crystal	symmetry	case	theory	remark	result
Na$_{2}$Sr$_{6}$N$_{3}$	No. 166	-	r²SCAN	-	formation energy -0.56 eV per atom
Ag3Ir(CN)6	P1	no spin	r²SCAN	-	density 3.34 g/cm³; cohesive energy 5.29 eV/atom
LiTlS	No. 62	-	HSE06+D3	-	volume 19.5 Å³ per atom
Nb$_{3}$Se$_{4}$	No. 176	-	r²SCAN, from the Fermi surface	-	mean plasma frequency 1.67 eV
Mg$_{6}$AuGa$_{2}$	No. 174	-	r²SCAN	-	formation energy -0.27 eV per atom
KBiO$_{2}$	No. 15	-	r²SCAN	without LO-TO splitting	highest zone-center phonon 537 cm⁻¹
ZnC$_{2}$PH$_{6}$Cl	No. 14	-	r²SCAN+rVV10	-	volume 11.8 Å³ per atom
Ni$_{2}$ZrAl	No. 225	-	r²SCAN	-	phonon-limited resistivity at 300 K 57.9 μΩ cm